Calculated properties

## MgNi4P2 (P42/mnm, tetragonal), neutral phosphorus antisite on the nickel site (PNi), 28-site supercell, all Δμ = 0 relative to the elemental phases
MACE-MPA-0 (machine-learned potential) results
energy of formation: 1.35 eV

## Zr8C3N4 (C2/m), neutral Zr vacancy (next to 3 C and 3 N), 30-atom cell, from the pure elements
PET-OMAD-S (machine-learned potential) results
energy of formation: 6.98 eV

## GaTaO4 (Pnc2, orthorhombic), neutral missing tantalum atom (VTa), 24-site supercell, all Δμ = 0 relative to the elemental phases
PBEsol results
energy of formation: 17.73 eV

## SrPbTi2O6 (C2/m, monoclinic), neutral titanium antisite on the strontium site (TiSr), 40-site supercell, all Δμ = 0 relative to the elemental phases
r²SCAN results
energy of formation: 1.75 eV